DFT results

## cuspidine-type Nd4Ga2O9
r2SCAN results
mean Bader charge (Nd): 2.23 e
mean Bader charge (Ga): 1.88 e
mean Bader charge (O): -1.41 e

## Fr2NaMnAs2 [Ibam, No. 72]
r²SCAN+rVV10 results
sizes of spin moments (with spin-orbit coupling, Mn): 3.93 μB
net spin moment (with spin-orbit coupling): 4.00 μB per formula unit

## CaAuSn [Imm2, No. 44]
r2SCAN results
resistivity times mean free path along worst axis: 38.5 ×10⁻¹⁶ Ω m²

## Sr3PtSb2 [Pnma]
r²SCAN+rVV10 results
electrons per atom (filled shells, Pt 5d): 9.4
band centre from the valence band top (filled shells, Pt 5d): -2.96 eV
electrons per atom (filled shells, Sb 5s): 1.7
band centre from the valence band top (filled shells, Sb 5s): -9.30 eV
electrons per atom (filled shells, Sb 5p): 4.6
band centre from the valence band top (filled shells, Sb 5p): -2.29 eV

## Yb3Si5 [P-62m, No. 189]
r2SCAN results
states at the Fermi level: 0.86 per eV per atom

## ZrNbW6 [P4/mmm]
r2SCAN results
electrons per atom (filled shells, Zr 4d): 3.3
band centre from the Fermi level (filled shells, Zr 4d): -2.20 eV
electrons per atom (filled shells, Nb 4d): 4.3
band centre from the Fermi level (filled shells, Nb 4d): -2.37 eV
electrons per atom (filled shells, W 5d): 4.9
band centre from the Fermi level (filled shells, W 5d): -2.34 eV

## MgZr2Pt [P4mm, No. 99]
r2SCAN results
electrons per atom (filled shells, Zr 4d): 3.1
band centre from the Fermi level (filled shells, Zr 4d): -1.76 eV
electrons per atom (filled shells, Pt 5d): 9.1
band centre from the Fermi level (filled shells, Pt 5d): -3.84 eV

## Sr5Mg2Sb5F [Cmcm]
r²SCAN+rVV10 results
bulk modulus: 41 GPa

## LiInPaCl6 [P-31c, No. 163]
r²SCAN+rVV10 shifted to the HSE06 gap results
onset of direct absorption at 1 per μm: 4.63 eV
computed onset above band gap: 1.28 eV
onset of direct absorption at 10 per μm: 5.00 eV
direct absorption at 589 nm: 0.00 per μm
efficiency of an ideal solar cell 0.5 μm thick by direct absorption: 0.4 %

## K3Mg2ZnF9 [P-3m1, No. 164]
r2SCAN results
hole mass (in the ab plane): 7.4 m_e
hole mass (along c): 39 m_e

## Ni2Pd6Cu3 [P-1]
r2SCAN results
electrons per atom (filled shells, Ni 3d): 8.7
band centre from the Fermi level (filled shells, Ni 3d): -2.22 eV
electrons per atom (filled shells, Pd 4d): 9.4
band centre from the Fermi level (filled shells, Pd 4d): -2.84 eV
electrons per atom (filled shells, Cu 3d): 9.8
band centre from the Fermi level (filled shells, Cu 3d): -2.31 eV

## MgHfIr2 [Fm-3m, No. 225]
r2SCAN results
nearest neighbours (Hf–Ir): 2.75 Å
nearest neighbours (Mg–Ir): 2.75 Å

## NbNi12Sn3 [P4/mmm, No. 123]
r2SCAN results
formation energy: -0.2 eV/atom

## Cu2ZnGa [Fm-3m, No. 225]
r2SCAN results
shear modulus: 40.0 GPa
Young's modulus: 109 GPa
Poisson ratio: 0.36
density: 8.55 g/cm³
hydrostatic bulk modulus: 133 GPa
universal anisotropy index: 10

## Mg2Co5InB2 [P4/mbm]
r2SCAN results
mean Bader charge (Mg): 1.62 e
mean Bader charge (Co): -0.45 e
mean Bader charge (In): 0.00 e
mean Bader charge (B): -0.50 e

## BaLa2F8 [C2/m, No. 12]
r2SCAN results
nearest neighbours (F–F): 2.37 Å
nearest neighbours (La–F): 2.39 Å
nearest neighbours (Ba–F): 2.57 Å